Simulation summary

According to PBEsol, Rb5Cl3Br2 in Immm (+1% biaxial strain in the (001) plane, other dimensions held) (remark: doubtful) has a directional harmonic mean hole mass ⟨1/m$_{h}$*⟩⁻¹ of 1.966 mₑ.
According to r²SCAN, KLuSn$_{2}$O$_{6}$ in P4/mmm, #123 has a directional harmonic mean hole mass ⟨1/m$_{h}$*⟩⁻¹ of 1.512 mₑ.
According to LDA, Al$_{4}$Te$_{2}$SeS in P3m1, #156 has a directional harmonic mean hole mass ⟨1/m$_{h}$*⟩⁻¹ of 0.357 mₑ.
At the PBEsol level, Sc3AlO6 in Cm shows a directional harmonic mean hole mass ⟨1/m$_{h}$*⟩⁻¹ of 2.740 mₑ.
At the WC level, ZnPbCl$_{6}$ in R$\bar{3}$, #148 (remark: doubtful) shows a directional harmonic mean hole mass ⟨1/m$_{h}$*⟩⁻¹ of 0.920 mₑ.
According to PBE, ordered Ga$_{0.5}$Al$_{0.5}$Sb in Cm, #8 (+2.25% shear, axes [100] and [010]) has a directional harmonic mean hole mass ⟨1/m$_{h}$*⟩⁻¹ of 0.080 mₑ, a strain energy per atom of 1.126 meV/atom and a shear stress of 0.534 GPa.
At the revPBE level, Cd4HgTe5 in R3m (remark: doubtful: the gap is so narrow that the bands may be inverted) shows a directional harmonic mean hole mass ⟨1/m$_{h}$*⟩⁻¹ of 0.078 mₑ.
At the PBEsol level, InGa$_{3}$Al$_{2}$N$_{6}$ in P3m1, #156 shows a directional harmonic mean hole mass ⟨1/m$_{h}$*⟩⁻¹ of 0.577 mₑ.